DFT results

ZnCoRhO4 in Imma, (110) surface, no spin; r2SCAN meta-GGA; ionization potential: 5.03 eV
CScW3 in P4/mmm, No. 123; r2SCAN meta-GGA; calculated VBM–CBM gap: 0.00 eV
TaSiO4 in C2/m; r2SCAN with independent particles and G0W0's gap; independent-particle electronic dielectric constant: 5.39; maximum theoretical power conversion efficiency (PCE) of a solar absorber layer 500 nm thick: 11.7 %; linear absorption coefficient at a wavelength of 589 nm: 2.75 per μm
O6SiTiV in P42nm, No. 102; r2SCAN+U; crystal density: 4.42 g/cc
BiInK in P4/nmm, No. 129; r2SCAN+rVV10; spectral width of the hyperbolic region: 0.58 eV; C*: 7; L* colour parameter: 72; redness (a*): 0.00; color coordinate b*: 7; lowest principal plasma energy: 1.09 eV
K2TaNbO6 in R3m; r2SCAN meta-GGA; average volume per atom: 12.8 A^3/atom
BaBi2Mg2 in Pnma, No. 62, temperature: 300; derived from AMSET without the carriers' screening of phonons (r2SCAN's bands fitted to HSE06's, with spin-orbit coupling), and from the phonons' Boltzmann equation (r2SCAN+rVV10); maximum n-type thermoelectric figure of merit at 600 K (κL scaled from 300 K): 0.7
scheelite-type F4LiLu; r2SCAN meta-GGA; crystal density: 6.24 g/cc; decomposition energy ΔEd (compound minus competing phases): -23 meV atom⁻¹; E_coh per atom: 5.58 eV atom⁻¹ [observed: density 6.19 g/cm³ (scheelite, single crystal)]
HfLi2NiO4 in P2/m, No. 10; r2SCAN+U; largest local moment: 1.68 Bohr magnetons; μ0M: 0.00 T; energy gain of the FM state over the most stable alternative spin configuration: -3 meV per magnetic atom
H4HfMg in R-3m, No. 166, spin-orbit: if heavy; the Boltzmann equation for a metal (r2SCAN, scaled by Ziman's formula, with PBEsol's spin-orbit correction); Ziman resistivity ρe-ph at T = 77 K (r²SCAN plus SOC correction, if any): 2.68 μΩ·cm
Ba3O8P2 in R-3m, No. 166; DD-r2SCANH with spin-orbit coupling; energy by which the lowest direct gap exceeds the band gap with the DD-r2SCANH functional: 0.04 eV
half-Heusler HfIrSb in F-43m; r2SCAN+rVV10 with the gap of HSE06, with independent particles; Im(ñ) of the film at 248 nm: 1.77; film RI at 248 nm: 3.19
PtTl2 in I4/mcm; r2SCAN meta-GGA; enthalpy of formation: -0.10 eV atom⁻¹
CaCu2Si in P63/mmc; r2SCAN meta-GGA; net magnetic moment μ: 0.00 μB per atom
AsAuNa2 in Cmcm, No. 63, temperature: 300; r2SCAN+rVV10; lattice thermal conductivity along the c axis at room temperature (BTE, r2SCAN): 1.78 W/(m·K)
Tl2NiAs4Se8 in P-1, (011) surface, no spin; r2SCAN+rVV10; ionization potential: 5.20 eV
Ba3Ru2O10 in Cm; r2SCAN meta-GGA; enthalpy of formation: -1.86 eV atom⁻¹
Hg4Pt(110) in Im-3m, No. 229; r2SCAN meta-GGA; surface energy per unit area: 0.68 J/m2
Cs2O3Te in P-3, No. 147; r2SCAN meta-GGA; compression modulus: 21 GPa
SnGeTeSe in P21/m, temperature: 900, bands: hse06, doping: 19; Boltzmann transport with scattering in proportion to the density of states (r2SCAN's bands fitted to HSE06's, with spin-orbit coupling); S (ne = 10¹⁹ cm⁻³, T = 900 K, τ⁻¹ ∝ DOS): -252 uV/K; thermopower at 900 K for 10¹⁹ cm⁻³ hole doping with a scattering rate proportional to the density of states: 246 uV/K
As5Ga5Se4Si2 in C2, No. 5; r2SCAN+rVV10; net magnetic moment μ: 0.00 μB per atom
Co3Sn2V2 in R3m, No. 160; r2SCAN meta-GGA; compression modulus: 165 GPa
Cs2GePb(112) in I41/a, No. 88; r2SCAN meta-GGA; ionization potential: 1.78 eV
Mo2NbTcU8 in Pmmm, No. 47; r2SCAN+rVV10; compression modulus: 191 GPa
HN3Zr4 in R3m, No. 160; r2SCAN meta-GGA; average volume per atom: 12.3 A^3/atom
TiWSi4 in F222; r2SCAN meta-GGA; calculated VBM–CBM gap: 0.00 eV
Li2Rh2SbTlZr2 in P-4m2, No. 115; r2SCAN meta-GGA; net magnetic moment μ: 0.00 μB per atom
Al3BO6(121) in Pnma, No. 62; r2SCAN meta-GGA; surface energy per unit area: 1.77 J/m2
Al5InSb6(001) in Cm, No. 8; r2SCAN+rVV10 (remark: may be polar); surface energy per unit area: 0.75 J/m2
Au6CdY2 in Immm, No. 71; r2SCAN meta-GGA; average volume per atom: 20.2 A^3/atom
BiLa8P6S in Fm-3m, No. 225; DFT (PBEsol); G-modulus: 44 GPa; Young's modulus E: 112 GPa
AlCr2Nb3O12 in P2/c; PBEsol+U; static dielectric constant: 24.5